Calculated properties

Task: estimate the r2SCAN+rVV10 result for La₈AsP₃Te₄ (space group R3̄m).
Answer: reflectivity for light of wavelength 450 nm 27 %, reflectivity for light of wavelength 550 nm 27 %, reflectivity for light of wavelength 633 nm 20 % and reflectivity for light of wavelength 650 nm 19 %

Task: estimate the DFT (r2SCAN) result for Nb₆Mo₅Zn (space group Immm).
Answer: reflectivity for light of wavelength 450 nm 57 %, reflectivity for light of wavelength 550 nm 62 %, reflectivity for light of wavelength 633 nm 64 % and reflectivity for light of wavelength 650 nm 64 %

Q: What does r2SCAN+rVV10 give for InTe (space group Fm-3m)?
A: The reflectivity for light of wavelength 450 nm is 59 %, the reflectivity for light of wavelength 550 nm is 47 %, the reflectivity for light of wavelength 633 nm is 29 % and the reflectivity for light of wavelength 650 nm is 25 %.

Q: What does DFT (r2SCAN) give for CaNiGe₃ (space group I4mm)?
A: The reflectivity for light of wavelength 450 nm is 58 %, the reflectivity for light of wavelength 550 nm is 56 %, the reflectivity for light of wavelength 633 nm is 54 % and the reflectivity for light of wavelength 650 nm is 53 %.

Task: estimate the DFT (r2SCAN) result for Hf5CN4 (space group R-3m).
Answer: reflectivity for light of wavelength 450 nm 46 %, reflectivity for light of wavelength 550 nm 88 %, reflectivity for light of wavelength 633 nm 92 % and reflectivity for light of wavelength 650 nm 93 %

Q: What does DFT (r2SCAN) give for La3Au2Al7 (space group R-3m)?
A: The reflectivity for light of wavelength 450 nm is 60 %, the reflectivity for light of wavelength 550 nm is 62 %, the reflectivity for light of wavelength 633 nm is 62 % and the reflectivity for light of wavelength 650 nm is 62 %.

Q: What does DFT (r2SCAN) give for Cu₆ScO₈ (space group Fm3̄m)?
A: The reflectivity for light of wavelength 450 nm is 21 %, the reflectivity for light of wavelength 550 nm is 20 %, the reflectivity for light of wavelength 633 nm is 18 % and the reflectivity for light of wavelength 650 nm is 18 %.

Q: What does DFT (r2SCAN) give for ThPd₆Hg (space group P4/mmm)?
A: The reflectivity for light of wavelength 450 nm is 55 %, the reflectivity for light of wavelength 550 nm is 50 %, the reflectivity for light of wavelength 633 nm is 46 % and the reflectivity for light of wavelength 650 nm is 45 %.

Task: estimate the DFT (r2SCAN) result for SrLaAgZn (space group P4mm).
Answer: reflectivity for light of wavelength 450 nm 47 %, reflectivity for light of wavelength 550 nm 57 %, reflectivity for light of wavelength 633 nm 63 % and reflectivity for light of wavelength 650 nm 63 %

Task: estimate the DFT (r2SCAN) result for Hf₂PdZn₆ (space group P3̄m1).
Answer: reflectivity for light of wavelength 450 nm 50 %, reflectivity for light of wavelength 550 nm 55 %, reflectivity for light of wavelength 633 nm 60 % and reflectivity for light of wavelength 650 nm 61 %

Task: estimate the DFT (r2SCAN) result for HfPt₅Zn₄ (space group P4/mmm).
Answer: reflectivity for light of wavelength 450 nm 47 %, reflectivity for light of wavelength 550 nm 55 %, reflectivity for light of wavelength 633 nm 65 % and reflectivity for light of wavelength 650 nm 66 %

Task: estimate the DFT (r2SCAN) result for Rh₂AgZn₉ (space group P4/mmm).
Answer: reflectivity for light of wavelength 450 nm 48 %, reflectivity for light of wavelength 550 nm 60 %, reflectivity for light of wavelength 633 nm 66 % and reflectivity for light of wavelength 650 nm 68 %